First-principles data

* La8Rh5Co (I-4), Ru substituting for Rh (Ru_Rh) (site 1 of 2), 1-in-10 replacement: DFT-PBEsol density of states within about 0.4 eV of the Fermi energy 0.600 states/eV per atom
* LaPdSn (P31m), neutral Pd vacancy (V_Pd) (next to 3 La and 6 Sn), supercell size: 27 atoms: DFT-HSE06 density of states within about 0.4 eV of the Fermi energy 0.351 states/eV per atom
* V4In2CN (P-3m1), P substituting for C (P_C), 1-in-4 replacement: DFT-PBEsol density of states within about 0.4 eV of the Fermi energy 0.807 states/eV per atom
* Sc5Al3 (C2/m), Ga substituting for Al (next to 12 Sc), 1 in 12: HISS density of states within about 0.4 eV of the Fermi energy 0.568 states/eV per atom
* Zr2ZnSi (Amm2), neutral Zr vacancy (V_Zr) (next to 3 Si and 4 Zn), supercell size: 28 atoms: DFT (LDA) density of states within about 0.4 eV of the Fermi energy 0.730 states/eV per atom
* SrAg5Al7 (Cm): DFT-PBEsol density of states within about 0.4 eV of the Fermi energy 0.258 states/eV per atom
* Sc10Ag8SnSi (I4/mmm): r²SCAN+SOC density of states within about 0.4 eV of the Fermi energy 0.879 states/eV per atom
* TbRuGa3 (Pm-3m): MS1 density of states within about 0.4 eV of the Fermi energy 0.530 states/eV per atom, spin polarisation in the vicinity of the Fermi level -29.54 %, maximum local spin moment 5.837 Bohr magnetons
* Sc5TeSe5 (P-1), neutral Se vacancy (V_Se) (site 1 of 3), supercell size: 33 atoms: DFT-r2SCAN density of states within about 0.4 eV of the Fermi energy 0.565 states/eV per atom
* La2Pd6BSn (C2/m), neutral interstitial Kr atom (Kr_i), supercell size: 30 atoms: HISS density of states within about 0.4 eV of the Fermi energy 0.344 states/eV per atom
* Au4In3Sb (Pmm2): SCAN+rVV10 density of states within about 0.4 eV of the Fermi energy 0.323 states/eV per atom
* Pd2Ag7 (P-62m), neutral Ag vacancy (13-fold site), 27-atom cell: mBEEF (remark: doubtful) density of states within about 0.4 eV of the Fermi energy 0.284 states/eV per atom